DFT results

formula; symmetry; system; functional; remark; result
thorianite (ThO2); -; (111) surface plane, top layer O, then Th, from the bulk band edges; hybrid DFT (HSE06); -; electron affinity (EA) 0.9 eV
Ba3SrTi4O12; I4mm; O vacancy, site 8c at 0.25 0.25 0.48, in the growth that favours it most; r2SCAN with HSE06 band edges; "further charges may be stable; By its imaginary polar vibration the perfect crystal would distort at 0 K, and these numbers are for the undistorted form"; defect formation energy E^f for a mid-gap Fermi level -2.80 eV
monoclinic SbAsTe3; C2/m, no. 12; (001) surface plane, top layer As, then Te, from the bulk band edges; hybrid DFT (HSE06); -; E_vac − E_VBM 4.7 eV
orthorhombic Nb2Pd3Se8 (niobium palladium selenide); Pbam, no. 55; substitutional molybdenum on the niobium site, at the allowed chemical potentials that minimize its formation energy; r2SCAN with HSE06 band edges; further charges may be stable; "charge-state +1 formation energy (E_F at the VB maximum) -0.21 eV; charge-state 0 formation energy (E_F at the VB maximum) 0.55 eV; charge-state -1 formation energy (E_F at the VB maximum) 1.85 eV"
Zn3Te2Se; Cc; (010) surface, ending in Zn2TeSe over Zn2TeSe, from the bulk band edges; hybrid DFT (HSE06); -; E_vac − E_VBM 5.8 eV
orthorhombic Cu3P4S3Br3; Pnma, no. 62; substitutional selenium on the bromine site, on the 8d position, fractional coordinates 0.2, 0.05, 0.84; DD-RSH-CAM; -; "(1+/0) donor level above the valence band 0.08 eV; (1+/0) donor level below the conduction band 3.59 eV; (0/1-) acceptor level above the valence band 1.88 eV; (0/1-) acceptor level below the conduction band 1.79 eV"
Ba2AlNbO6; Fm-3m; interstitial H; r2SCAN with HSE06 band edges; further charges may be stable; "no-phonon line energy for hole trapping by the defect in charge state 0 3.67 eV; structural relaxation energy after a defect of charge 0 captures a hole 0.91 eV; average phonon energy for hole capture in charge state 0 78 meV; lower bound on the Huang–Rhys factor S for hole capture in charge state 0 11.6; classical barrier ΔE_b for non-radiative hole capture in the 0 charge state 2.09 eV; luminescence band maximum for radiative capture of a hole by the defect with charge 0 2.76 eV"
monoclinic NaPbB5O9; P21/c, no. 14; substitutional fluorine on the oxygen site, at (0.33, 0.65, 0.07), Wyckoff 4e, for the growth condition that minimizes the defect's E_f; r2SCAN with HSE06 band edges; further charges may be stable; "charge-state +1 formation energy (E_F at the VB maximum) -2.26 eV; charge-state 0 formation energy (E_F at the VB maximum) 2.16 eV; charge-state -1 formation energy (E_F at the VB maximum) 6.91 eV"
rutile SnO2; P42/mnm, no. 136; fluorine–nitrogen defect pair (F_O–N_O); PBE0; "F_O–N_O(+6) can rearrange into a lower defect; F_O–N_O(+6) may not be converged; F_O–N_O(+5) may not be converged; the host may rearrange around F_O–N_O(+5); the host may rearrange around F_O–N_O(+6)"; (6+/5+) transition level above the valence band 0.57 eV
monoclinic BiSe2 (bismuth selenide); C2/m, no. 12; -; r2SCAN+rVV10; -; "E_hull 62 meV atom⁻¹; E_coh 2.95 eV atom⁻¹; theoretical density 6.73 g/cc; formation energy with SOC -0.220 eV atom⁻¹"
tetragonal Cr2Al intermetallic; I4/mmm, no. 139; (101) surface plane, top layer Cr, then Al; DFT (r2SCAN); -; vacuum work function 3.8 eV
tetragonal Pr2O2Te; I4/mmm, no. 139; substitutional chlorine on the oxygen site; r2SCAN with HSE06 band edges; 4f levels left out; "(1+/0) donor level above the valence band 2.29 eV; (1+/0) donor level below the conduction band 0.07 eV"